tetragonal CoFeLa2Si2 [P-4m2, no. 115], -0.75% biaxial strain parallel to (001) / PBEsol (remark: doubtful: the average over energy may be far from the value at the Fermi level itself, and can even change the other way) / D(E) averaged from about 0.2 eV below to about 0.2 eV above EF 0.481 states/eV per atom
tetragonal Cu [I4/mmm, no. 139] / PW91 / calculated band gap Eg 0.00 eV; vs experiment: Cu (phase not stated): band gap = 0 eV (a metal, no gap)
BiGeSbTe4, two-dimensional crystal, under an in-plane biaxial strain of -0.5% / PBEsol / electron effective mass m* 0.09 mₑ
trigonal Ge2SbV [P3m1, no. 156], P = 2 GPa / r²SCAN+D3(BJ) / a-axis lattice constant 3.869 Å / cell length c 20.13 Å / density ρ 6.069 g cm⁻³ / average nearest-neighbor distance ⟨dNN⟩ 2.552 Å / d_min(Ge–first shell) 2.418 Å / maximum distance from Ge to its first-shell neighbors 2.751 Å
monoclinic As2Nb3P2Ta [Cm, no. 8] / PBEsol / a-axis lattice constant 11.94 Å / lattice constant b 3.376 Å / cell length c 6.755 Å / density ρ 8.543 g cm⁻³ / average nearest-neighbor distance ⟨dNN⟩ 2.545 Å / conventional-cell β 106.5 °
monoclinic Al2Mg3N4 [C2/c, no. 15], +3% uniaxial strain parallel to [001] / PBE / energy difference ΔE with respect to the unstrained lattice 3.889 meV atom⁻¹ / applied uniaxial stress (σ > 0 for tension) 4.093 GPa
NiAs-type STi / PW91 / D(E) averaged from about 0.2 eV below to about 0.2 eV above EF 0.567 states/eV per atom / average band velocity magnitude at EF 2.799 10⁵ m/s
RuCo3Si8 [R-3m] / SevenNet-0 (machine-learned potential) / lowest Γ-point phonon frequency excluding acoustic modes (imaginary reported as negative) 57.70 cm-1